Formula; Symmetry; Method; Modulus of rigidity (G) [GPa]; Modulus of elasticity in tension [GPa]
double perovskite Sr2CaMoO6; -; r2SCAN; 63; 162
In2SbP; P-4m2; r2SCAN+rVV10; 27; 69
Fe2CoAl; F-43m; r2SCAN; 63; 168
EuGd2Te4; Pnma, No. 62; r2SCAN; 19; 49
Ca3MnO4; R-3m, No. 166; r2SCAN; 68; 173
Y3Ni6Zn5; Immm, No. 71; r2SCAN; 40; 107
CaMn6SiO12; I4_1/acd, No. 142; r2SCAN+U; 63; 169
Ba(N3)2 (barium diazide); P2_1/m, No. 11; r2SCAN+rVV10; 12; 32
Ba3RhZn2; Pnma, No. 62; r2SCAN; 8; 20
BaCu(PO4)F; P2_12_12_1, No. 19; r2SCAN+U; 39; 101
Cu3Ti4O12; Immm, No. 71; r2SCAN+U; 112; 289
ordered Zr4.5Ti0.5In; Pmmm, No. 47; r2SCAN; 36; 96